DFT results

At the r2SCAN+rVV10 level, GaAl31Sb38 (R3, rhombohedral) shows a density of 4.41 g/cm³, an energy above competing phases of 35 meV/atom and a cohesive energy of 3.40 eV/atom.
According to r2SCAN+rVV10, Ag2Cd2Be2AlBS8 (P-4, tetragonal) has a shear modulus of 31 GPa and a Young's modulus of 82 GPa.
According to r²SCAN, a (100)-oriented surface of NbOsBe2 (Fm-3m, cubic) (remark: perhaps lowered by a distortion) has a surface energy of 2.28 J/m².
According to r2SCAN+U, neutral V_O in Ba2NiIrO6 (P3m1, trigonal) (O-rich regime) has a formation energy of 0.71 eV.
At the r²SCAN level, Cu15Al15TeS29 (Pm) (no spin) shows a formation energy of -0.93 eV per atom.
According to r²SCAN, CuNbO4 (P2/c) has a bulk modulus of 136 GPa.
According to r²SCAN, Zr7Sn15TaMoO48 (P1, triclinic) (remark: the magnetic order is undecided) has a magnetic moment of 0.04 μB per atom.
At the r2SCAN+rVV10 level, DySCl (Pmmn, orthorhombic) (remark: 4f moments left out) shows a magnetic moment of 0.00 μB per atom.